compound  symmetry  system  theory  remark  result
Ca + Ir system (two neutral atoms in free space)  -  lowest electronic state found, classical scattering by the repulsive part of the potential, by centre-of-mass energy  scalar-relativistic r²SCAN  not checked against measurements  momentum transfer cross-section σ_mt at a collision energy of 100 eV 4.08 Å²; momentum transfer cross-section σ_mt at a collision energy of 300 eV 2.65 Å²; momentum transfer cross-section σ_mt at a collision energy of 1000 eV 1.50 Å²; momentum transfer cross-section σ_mt at a collision energy of 3000 eV 0.791 Å²
Hf0.5Zr0.5O2:Gd (6.25 cat%) in the monoclinic P21/c phase with compensating V_O on 1.56% of sites  -  clamped to the polar phase's (111) plane at +3% biaxial strain, in its own lowest orientation, one quasi-random Hf15Zr15Gd2O63 cell  DFT-PBEsol  not checked against measurements  energy referenced to the polar Pca21 film -42.2 meV per formula unit
polar orthorhombic (Pca21) ZrO2 with Y on 9.38% of the cation sites and V on 9.38% of the cation sites  -  stress-free, one quasi-random Zr26Y3V3O64 cell  r²SCAN+rVV10  not checked against measurements; the polar phase is strongly distorted  orientationally averaged ε_∞ 5.18
anatase titanium dioxide  I41/amd  Cu at the Ti position, charge +1, spin 2, about Cs symmetry, nucleus: O with 2 Ti at 1.92 Å and 1 Cu at 1.96 Å, 1.96 Å from the atom with the most spin  DFT-HSE06  a lower, rearranged state exists  a_iso(¹⁷O) -13.8 MHz; b(¹⁷O) in A∥ = a + 2b -9.73 MHz; net unpaired spin inside the atomic Voronoi polyhedron 0.231 electrons; integrated s spin density inside the atomic PAW sphere 0.008 electrons; p-orbital spin population in the atom's PAW sphere 0.197 electrons
I atom loss from gaseous CoOI to form CoO  -  -  CCSD(T)//ωB97X-D3(BJ)  not checked against measurements  BDE at 0 K 2.76 eV
cobalt aluminide  Pm-3m  random substitution of aluminum by cobalt, 11.8 per 100 lattice sites, or 24% of the Al sites, begun with parallel moments  LDA on PBEsol geometries  -  mean absolute value of the on-site magnetic moments m_i 0.39 μB; largest local magnetic moment magnitude 1.68 μB
H solute at the Σ9(221)[1-10] STGB in fcc Cu  -  most stable interstitial site, one solute atom per 0.77 nm²  DFT-r2SCAN  this method missed its lab check  solute trapping energy relative to an interstitial site in bulk Cu, negative if trapped -0.20 eV
reaction CpH* → (Cp)* + H* on Si-terminated IrSi(011) (axes b < a < c)  -  -  rev-vdW-DF2  this method missed its lab check  activation energy from the adsorbed reactant 0.99 eV; transition-state energy referenced to the vapor-phase reactant -0.89 eV
a-SiO2 surface at a coverage of 4.1 OH/nm²  -  band of the O-H stretch of OH bonded to Si (2 modes per cell) at the reacting site before the step O-H* + SiMe3(NMe2) → O-SiMe2(NMe2)* + CH4, 1.5 nm² cell  DFT-PBEsol  not checked against measurements; one small patch, and a learned potential made the glass  I_IR per cell (E ⊥ surface) 67 km/mol
4H-SiC  P63mc  interstitial Co, 4H polytype, charge +1, spin 1, about C3v symmetry, nucleus: C with 4 Si at 1.87 to 1.98 Å and 1 Co at 2.12 Å, 2.12 Å from the atom with the most spin, mean of 3 alike  r²SCAN on HSE06 geometries  in a test radical the isotropic part was over 25% off the all-electron value  carbon-13 contact hyperfine coupling 12.4 MHz; dipolar part of the ¹³C hyperfine interaction, (A∥ − A_iso)/2 2.48 MHz
dissociation of adsorbed MoOBr2 into adsorbed MoOBr and Br on Mo/N-terminated β-Mo2N(001)  -  -  harmonic transition-state theory on rev-vdW-DF2  this method missed its lab check on barriers  log10 k_f(200 °C) in s⁻¹ 9.2; log10 k_f(300 °C) in s⁻¹ 9.8; log10 k_f(400 °C) in s⁻¹ 10.2; common logarithm of the rate constant of the back reaction in s⁻¹ per site, at 300 °C and unit coverages 1.1
gaseous 4-NCC6H4NH2  -  name: 4-aminobenzonitrile  r²SCAN-D4//ωB97X-D3(BJ)  not checked against measurements; more diffuse functions might bind the anion more; the ion is at best metastable  VDE (anion) 0.32 eV
amorphous InGaZnO4 with a low mass density of 4.75 g cm⁻³  -  In atom (bonded to 5 O; 2.98 Å from the defect) at interstitial H (charge +1; as a hydroxyl; nearest metals Zn at 2.5 Å, In at 2.6 Å, Zn at 2.6 Å, In at 2.8 Å and In at 3.0 Å)  DFT-r2SCAN  not checked against measurements; a learned potential made the glass; without the cell's charged background, about 0.2 eV higher per unit of positive charge; with the core hole its sign may differ  initial-state indium 1s core-electron binding energy minus its mean value in the film without defects 0.70 eV; initial-state ΔBE(In 1s) vs. the same atom without the defect 0.18 eV
ligand redistribution IrF6(g) + Al(CH3)3(g) → Ir(CH3)F5(g) + Al(CH3)2F(g)  -  -  PW6B95-D3(BJ)//ωB97X-D3(BJ)  not checked against measurements; strong spin-orbit coupling is left out  transition-state enthalpy at 298 K (relative to the separated reactants, quartet path, step 2 of 2) -191.0 kJ/mol
aqueous cleavage of the Si-N bond of Si(NHSiH3)3-NH2 (a cluster model of silicon nitride) by water (helped by NH4⁺)  -  3 further explicit waters, etchant at 1 mol/L, associative path  LC-ωPBE-D3(BJ)/SMD//B3LYP-D4  this method missed its lab check; the change with temperature is unreliable; the vibrations don't confirm a saddle; ωB97M-V's Si-N barriers are far below those from measured etch rates  log10 of the per-bond transition state theory rate in s⁻¹ at 80 °C in 1 M etchant 2.9
wz-AlN with a cation-site Sc concentration of 41.7%  -  (0001) film at -3% biaxial strain, one quasi-random Al28Sc20N48 cell, single domain  DFT-r2SCAN  not checked against measurements  second-order elastic constant C11 319 GPa; second-order elastic constant C12 162 GPa; second-order elastic constant C13 139 GPa; second-order elastic constant C33 265 GPa; second-order elastic constant C44 75 GPa
H interstitial in amorphous Ga-Zn-O (Ga:Zn = 1:1)  -  mean over sites  DFT-r2SCAN  a learned potential made the glass; not checked against measurements  lowest one-hop O–O proton transfer barrier, q = +1 0.70 eV
Cu2O(100) with 5.6 bridging OH per nm² (a model of copper's native oxide), carrying the product of Mo(CO)6 → Mo(CO)5* + CO  -  H2 adsorbed, 1.43 nm² cell  transition-state theory on HSE06-D3(BJ)//r²SCAN+rVV10  not checked against measurements  k_B T² d ln k_des/dT for molecular desorption at 250 °C 0.02 eV; log10 k_des (k_des in s⁻¹) for desorption of the intact molecule at 150 °C 11.8; log10 k_des (k_des in s⁻¹) for desorption of the intact molecule at 250 °C 11.9; log10 k_des (k_des in s⁻¹) for desorption of the intact molecule at 350 °C 11.9; log10 k_des (k_des in s⁻¹) for desorption of the intact molecule at 450 °C 11.9
PdAl  P213  (201) surface, outer planes as cut: Pd/Al/Al/Al at depths of 0.0/0.2/0.5/0.9 Å  RPBE//rev-vdW-DF2  not checked against measurements  vacuum work function 4.0 eV
anatase TiO2:V,N (2 V replacing Ti, 2 N replacing O, 8-formula-unit cell)  -  lowest arrangement found, stress-free, space group P21  r²SCAN+rVV10  not checked against measurements  average Ti bond length 1.944 angstrom; Ti-site ECoN 5.8; average V bond length 1.814 angstrom; V-site ECoN 4.3
gaseous ZnMe(hfac)⁺  -  doublet, cation of: (hexafluoroacetylacetonato)(methyl)zinc  ωB97X-D3(BJ)  -  centre-to-ligand Zn–C distance 1.926 angstrom; min. Zn-O distance (centre to ligand) 2.105 angstrom; longest centre–ligand distance r_max(Zn–O) 2.114 angstrom; minimum C-Zn-O angle 138 deg; θ_max(C–Zn–O) 140 deg; angle subtended at Zn by two O atoms 82 deg
V + Re system (two neutral atoms in free space)  -  lowest electronic state found, relative to the separate atoms  scalar-relativistic MP2  not checked against measurements  interatomic potential at 0.35 Å 6404.2 eV; interatomic potential at 0.4 Å 4358.6 eV; interatomic potential at 0.45 Å 3037.7 eV; interatomic potential at 0.5 Å 2174.5 eV; interatomic potential at 0.6 Å 1181.2 eV; interatomic potential at 0.7 Å 657.1 eV
gaseous TaBr  -  name: tantalum monobromide  CCSD(T)//ωB97X-D3(BJ)  not checked against measurements; includes a large, rough spin-orbit shift; a ground state's spin is unsure  vertical ionization potential 7.51 eV; adiabatic IP 7.45 eV
amorphous indium gallium zinc oxide with an atomic ratio of In:Ga:Zn = 4:1:1  -  O atom (bonded to 2 In and 1 Ga; 3.78 Å from the defect) at interstitial H (charge +1; as a hydroxyl; nearest metals In at 2.7 Å, In at 2.7 Å, In at 2.8 Å, In at 3.0 Å and In at 3.1 Å)  DFT-r2SCAN  such values missed their lab check; a learned potential made the glass; the structure isn't a minimum in HSE06; includes a lasting rearrangement of the glass  NQCC C_Q for ¹⁷O 3.98 MHz; electric field gradient asymmetry parameter 0.40
gallium arsenide  F-43m  Ni_i at the 90° As-core Shockley partial, Burgers vector 1/6⟨112⟩, line along ⟨110⟩, glide plane (111), core structure: glide set, with the double-period reconstruction, one defect per 16.0 Å of line  DFT-r2SCAN  not checked against measurements  charge transition level ε(+1/0) in the bulk, relative to the VBM 0.17 eV
clean Si(001)-(2×1) with rebonded SB steps  -  reaction GeCl2(g) → GeCl2* (addition to dangling bonds; the Ge atom bridges the two sites) at the two atoms of the upper terrace's last dimer (bare Si and bare Si), 4.73 nm² cell  HSE06-D3(BJ)//r²SCAN+rVV10  r2SCAN+rVV10 missed its lab check on barriers; a lower path may exist; a structure isn't fully relaxed; other bonds change too; the steps were kept buckled, though a level form with spins is lower in some methods  activation energy from the start of the reaction path 0.82 eV
wurtzite zinc oxide  -  Zn monovacancy complexed with Sn at the Zn position, charge +2, spin 1, about Cs symmetry, nucleus: O with 3 Zn at 2.00 to 2.02 Å, with the most spin, mean of 2 alike  r²SCAN on HSE06 geometries  -  ¹⁷O quadrupole coupling constant -7.60 MHz; net unpaired spin inside the atomic Voronoi polyhedron 0.606 electrons
gaseous LaH⁻  -  doublet, anion of: lanthanum monohydride  ωB97X-D3(BJ)  -  stockholder (Hirshfeld) charge on La -0.67 e; stockholder (Hirshfeld) charge on H -0.33 e; La Hirshfeld spin population 1.00; H Hirshfeld spin population 0.00
rupture of the Si–N linkage upon OH⁻ attack on Si(NH2)3–NHSiH3 (a molecular model of silicon nitride) in aqueous media  -  3 further explicit waters, etchant at 1 mol/L, associative path  DLPNO-CCSD(T)/CBS//B3LYP-D4 plus ωB97M-V/SMD solvation  this method missed its lab check  ΔG of the reactant complex vs. separated reactants (25 °C) 30.9 kJ/mol; ΔG‡(TS1) vs. separated reactants (Si–O formation, 25 °C) 67.8 kJ/mol; Gibbs free energy of the first intermediate (adduct) relative to the separated reactants at 25 °C 41.3 kJ/mol; Gibbs free energy of the second transition state (H transfer) relative to the separated reactants at 25 °C 69.2 kJ/mol; Gibbs free energy of the second intermediate (adduct) relative to the separated reactants at 25 °C 67.0 kJ/mol; relative free energy of the product complex (PC) at 25 °C, with the sum of the isolated reactants set to zero -10.7 kJ/mol
dissociation of an adsorbed C6 chain into 2 adsorbed CCC fragments on the Ru(0001) surface  -  chain-C6: a chain of bare carbon atoms  RPBE//rev-vdW-DF2  not checked against measurements  reaction energy for separately adsorbed reactants and products -0.45 eV
single Rh adatom on a pseudomorphic Co bilayer on Rh(111)  -  -  r²SCAN+rVV10  not checked against measurements; it's partly embedded in the top layer; the added element's arrangement is assumed  lowest hopping diffusion barrier 0.450 eV; exchange diffusion barrier with a surface atom 0.515 eV
rearranged form of bare β-Si3N4(0001), after replacing 4.0 N per nm² by 3 F each  -  removal of one surface atom as SiF4(g), 1.50 nm² cell  HSE06//r²SCAN+rVV10  not checked against measurements; a rebuilt layer, which a real surface needn't reach; an upper bound  minimum removal energy over the sites sampled, any ligands coming from the surface 5.64 eV